Calculated properties

formula, space group, case, theory, remark, E_form [eV]
Bi1 Ge1 Te2, R-3m, "neutral missing Bi atom (v(Bi)), 28 atoms per supercell, pure elements as reference", PBEsol, -, -0.5
Cu2 Hf1 P2, P-3m1, "neutral missing Hf atom (v(Hf)), 30 atoms per supercell, pure elements as reference", PET-MAD-S 1.6 (machine-learned potential), -, 3.6
Ge5 Sn1, P3m1, "neutral missing Ge atom (v(Ge)) (site 5 of 5), Ge-rich limit, 24-atom supercell", PBE, -, 1.4
Na2Au2PbGe, Cm, "neutral B interstitial, 24-atom cell, from the pure elements", PBE, -, 2.0
Ge1 Sb2 Se2 Te2, R3m, "neutral missing Te atom (v(Te)) (3-fold site), 28 atoms per supercell, pure elements as reference", r²SCAN+rVV10, doubtful: it includes the strain energy of another functional's geometry, 2.2
dipotassium tungstate, C2/m, "neutral missing W atom (v(W)), 28 atoms per supercell, pure elements as reference", PBEsol, -, 16.3
ordered ZnS0.6Se0.4, Cm, "neutral S on the Se site (S(Se)) (site 2 of 2), 30 atoms per supercell, pure elements as reference", PBE+D3(BJ), doubtful: it includes the strain energy of another functional's geometry, -0.5
Zr3TaC4, R-3m, "neutral Zr-on-Ta antisite, 32-atom cell, from the pure elements", PET-OMat-S (machine-learned potential), -, -0.4
S4 Ta1 W1, P-6m2, "neutral missing S atom (v(S)) (next to 3 W), 24 atoms per supercell, pure elements as reference", MACE-MPA-0 (machine-learned potential), doubtful: it includes the strain energy of another functional's geometry, 3.0
vanadium aluminum carbide MAX phase, -, "neutral missing Al atom (Va(Al)), 32 atoms per supercell, pure elements as reference", LDA, doubtful: it includes the strain energy of another functional's geometry, 3.2
ordered Ti0.5Zr0.5N, P4/mmm, "neutral O interstitial defect (O(i)), 32 atoms per supercell, pure elements as reference", LDA, doubtful: it includes the strain energy of another functional's geometry, -1.2
lithium hydrogen sulfide, Pmc21, "neutral missing S atom (v(S)) (site 1 of 2), 24 atoms per supercell, pure elements as reference", SevenNet-0 (machine-learned potential), -, 2.3